DFT results

r2SCAN+rVV10 predicts that an In monomer on W(100) (remark: the slab's magnetism may be an artefact) has a shortest distance to an W atom at the most stable adsorption site of 2.85 angstrom, a height above the topmost atom of the clean surface at the most stable adsorption site of 1.64 angstrom, a Bader charge in the ground-state adsorption site of -0.19 e and an abs(m<sub>s</sub>) of the adatom from Hirshfeld partitioning, lowest-energy adsorption site of 0.00 μ_B. PBEsol predicts that a single W adatom on Cu(100) with W in a quarter of its top layer (remark: a lower site may have been missed; the adatom is metastable, as it's lower once it enters or rearranges the surface; the adatom is partly embedded, or the surface buckles under it; the added element's arrangement is assumed) has a shortest distance to an W atom at the most stable adsorption site of 2.26 angstrom, a height above the topmost atom of the clean surface at the most stable adsorption site of 1.37 angstrom, a Bader charge in the ground-state adsorption site of 0.20 e and an abs(m<sub>s</sub>) of the adatom from Hirshfeld partitioning, lowest-energy adsorption site of 0.00 μ_B.